DFT results

Formula & Symmetry & Case & measured & Method & Result \\
\hline
AlIrHfMg & F-43m & - & - & r²SCAN & density 10.52 g/cm³; mean distance to the nearest neighbour 2.787 Å; lattice constant a 6.435 Å; mean distance from the Al site to its 8 nearest neighbours 2.787 Å \\
In$_4$SrBa$_3$N$_4$ & I4mm & - & - & r²SCAN & density 6.047 g/cm³; mean distance to the nearest neighbour 2.285 Å; lattice constant a 5.735 Å; lattice constant c 16.95 Å; mean distance from Sr to its 5 nearest neighbours 2.834 Å; mean distance from Ba to its 5 nearest neighbours 2.846 Å \\
Sn$_3$TiSSe$_7$ & P3m1 & - & - & r²SCAN+D3(BJ) & density 5.507 g/cm³; mean distance to the nearest neighbour 2.649 Å; lattice constant a 3.743 Å; lattice constant c 24.57 Å; mean distance from the Ti site to its 6 nearest neighbours 2.594 Å \\
WTiHfSi$_6$ & P2 & - & - & r²SCAN & density 7.438 g/cm³; mean distance to the nearest neighbour 2.548 Å; lattice constant a 4.755 Å; lattice constant b 6.562 Å; lattice constant c 4.757 Å; β of the conventional cell 119.5 ° \\
AgNb$_2$Ta$_3$ & P4/mmm & - & - & r²SCAN & density 12.91 g/cm³; mean distance to the nearest neighbour 2.825 Å; lattice constant a 3.351 Å; lattice constant c 9.583 Å; mean distance from the Ag site to its 14 nearest neighbours 3.068 Å \\
Hg$_5$SeTe$_4$ & Imm2 & - & - & r²SCAN & density 7.724 g/cm³; mean distance to the nearest neighbour 2.772 Å; lattice constant a 4.599 Å; lattice constant b 22.98 Å; lattice constant c 6.479 Å; mean distance from the Hg site to its 4 nearest neighbours 2.814 Å \\
Sn$_2$BiKO$_6$ & P4mm & - & - & r²SCAN & density 7.058 g/cm³; mean distance to the nearest neighbour 2.141 Å; lattice constant a 5.812 Å; lattice constant c 4.050 Å; mean distance from the Sn site to its 5 nearest neighbours 2.051 Å \\
AlGa$_3$Sb$_4$ & P-4m2 & - & - & r²SCAN & density 5.178 g/cm³; mean distance to the nearest neighbour 2.659 Å; lattice constant a 4.350 Å; lattice constant c 12.26 Å; mean distance from the Sb site to its 4 nearest neighbours 2.660 Å \\
GaInAg$_2$O$_4$ & P-6m2 & - & - & r²SCAN & density 7.230 g/cm³; mean distance to the nearest neighbour 2.078 Å; lattice constant a 3.128 Å; lattice constant c 25.16 Å; mean distance from the Ag site to its 2 nearest neighbours 2.092 Å \\
Ga$_2$Li$_2$S$_3$Se & C2 & - & - & HSE06 & density 3.274 g/cm³; mean distance to the nearest neighbour 2.337 Å; lattice constant a 11.83 Å; lattice constant b 5.615 Å; lattice constant c 5.682 Å; β of the conventional cell 118.0 ° \\
SnInNb$_6$ & Pm-3 & under uniaxial strain of -1% in the [001] direction & - & r²SCAN & density 8.807 g/cm³; mean distance to the nearest neighbour 2.699 Å; shortest distance from Sn to its first shell of neighbours 2.948 Å; longest distance from Sn to its first shell of neighbours 2.964 Å; mean transverse strain 0.411 % \\
CrBa$_2$O$_4$ & I4/mmm & - & - & PBEsol & density 6.513 g/cm³; mean distance to the nearest neighbour 2.160 Å; lattice constant a 3.889 Å; lattice constant c 13.17 Å; mean distance from the Cr site to its 6 nearest neighbours 1.941 Å \\
β-cristobalite AlPO$_4$ & - & - & a = 7.21 Å (high-cristobalite, high-temperature form); AlPO4 (berlinite, P3121): density = 2.64 g/cm³ (natural crystal) & HSE06 & density 1.940 g/cm³; mean distance to the nearest neighbour 1.548 Å; lattice constant a 7.474 Å; mean distance from the P site to its 4 nearest neighbours 1.512 Å \\
Ga$_2$Al$_2$Cr & Fmmm & - & - & r²SCAN & density 4.580 g/cm³; mean distance to the nearest neighbour 2.434 Å; lattice constant a 5.650 Å; lattice constant b 7.885 Å; lattice constant c 7.989 Å; mean distance from Ga to its 2 nearest neighbours 2.425 Å \\
Zn$_4$MgTe$_5$ & R-3m & - & - & r²SCAN & density 6.366 g/cm³; mean distance to the nearest neighbour 2.879 Å; lattice constant a 4.074 Å; lattice constant c 50.30 Å; mean distance from the Te site to its 6 nearest neighbours 2.889 Å \\
MgRbCl3 & Pm-3m & - & MgRbCl3 (6H, P63/mmc): density = 2.77 g/cm³ (single crystal) & HSE06 & density 2.833 g/cm³; mean distance to the nearest neighbour 2.719 Å; lattice constant a 5.022 Å; mean distance from the Rb site to its 12 nearest neighbours 3.551 Å \\
ZrNb3C4 & Pm-3m & - & - & PBEsol & density 7.616 g/cm³; mean distance to the nearest neighbour 2.250 Å; lattice constant a 4.500 Å; mean distance from the Nb site to its 6 nearest neighbours 2.250 Å \\
Sr$_2$Si$_2$As$_3$P & C2 & - & - & r²SCAN & density 4.069 g/cm³; mean distance to the nearest neighbour 2.493 Å; lattice constant a 10.55 Å; lattice constant b 7.046 Å; lattice constant c 7.018 Å; β of the conventional cell 130.3 ° \\
Sb$_2$Ti$_4$O$_{11}$ & C2/m & - & - & HSE06 & density 4.966 g/cm³; mean distance to the nearest neighbour 1.892 Å; lattice constant a 14.85 Å; lattice constant b 3.719 Å; lattice constant c 10.17 Å; β of the conventional cell 133.3 ° \\
Ge$_3$Sc$_2$Se$_2$Te$_4$ & R3m & - & - & r²SCAN+rVV10 & density 5.497 g/cm³; mean distance to the nearest neighbour 2.754 Å; lattice constant a 3.985 Å; lattice constant c 64.33 Å; mean distance from the Sc site to its 6 nearest neighbours 2.903 Å \\
Cs2PdF3Cl & Amm2 & - & - & r²SCAN & density 4.212 g/cm³; mean distance to the nearest neighbour 2.324 Å; lattice constant a 4.104 Å; lattice constant b 10.32 Å; lattice constant c 8.645 Å; mean distance from the Cs site to its 6 nearest neighbours 3.064 Å \\
ZnAuAl$_2$Ba & I4mm & - & - & r²SCAN & density 6.657 g/cm³; mean distance to the nearest neighbour 2.787 Å; lattice constant a 4.413 Å; lattice constant c 11.62 Å; mean distance from the Al site to its 8 nearest neighbours 2.878 Å \\
SnMgO$_3$ & Cmcm & - & - & r²SCAN & density 5.865 g/cm³; mean distance to the nearest neighbour 2.062 Å; lattice constant a 2.997 Å; lattice constant b 9.772 Å; lattice constant c 7.386 Å; mean distance from the Sn site to its 6 nearest neighbours 2.075 Å \\
PbRbSbBr$_2$Cl$_4$ & C2 & - & - & HSE06 & density 3.451 g/cm³; mean distance to the nearest neighbour 2.802 Å; lattice constant a 7.475 Å; lattice constant b 12.64 Å; lattice constant c 7.304 Å; β of the conventional cell 92.71 ° \\